Computed values

Task: estimate the DFT (PBE) result for orthorhombic HfZrSe4 (Cmmm).
Answer: energy relative to the R-3m structure -186.2 meV/atom

Task: estimate the rev-vdW-DF2 result for rhombohedral tungsten(IV) sulfide.
Answer: energy relative to the R-3m structure -283.9 meV/atom

Task: estimate the rigid-ion Morse (force field) result for cubic Mg3ZnO4 (Pm-3m).
Answer: energy relative to the R-3m structure 1.58 meV/atom

Task: estimate the rev-vdW-DF2 result for hexagonal ScHO2 (P63/mmc).
Answer: energy relative to the R-3m structure 2.08 meV/atom

Q: What does LDA+U give for cubic manganous chloride (Fm-3m) (remark: not the ground state; doubtful: it includes the strain energy of another functional's geometry)?
A: The energy relative to the R-3m structure is 247.8 meV/atom.

Task: estimate the MACE-MPA-0 (machine-learned potential) result for Cd2SeTe (R3m).
Answer: energy relative to the R-3m structure -164.5 meV/atom

Task: estimate the SevenNet-l3i5 (machine-learned potential) result for cubic SiSn (Fm-3m).
Answer: energy relative to the R-3m structure 167.6 meV/atom

Task: estimate the r²SCAN+rVV10 result for orthorhombic dicesium oxide (Pnnm) (remark: doubtful: it includes the strain energy of another functional's geometry).
Answer: energy relative to the R-3m structure 53.97 meV/atom

Q: What does r2SCAN meta-GGA give for monoclinic HfSnO4 (P21/c) (remark: doubtful: it includes the strain energy of another functional's geometry)?
A: The energy relative to the R-3m structure is -140.6 meV/atom.

Task: estimate the DFT (PBEsol) result for rhombohedral Pb2SSe (R-3m) (started as Cm) (remark: doubtful: it includes the strain energy of another functional's geometry).
Answer: energy relative to the R-3m structure -0.01 meV/atom

Q: What does PW91 give for tetragonal TiZrO4 (I41/a) (remark: doubtful: it includes the strain energy of another functional's geometry)?
A: The energy relative to the R-3m structure is -179.1 meV/atom.

Task: estimate the PET-OMAD-S (machine-learned potential) result for zinc-blende SiGe.
Answer: energy relative to the R-3m structure 1.14 meV/atom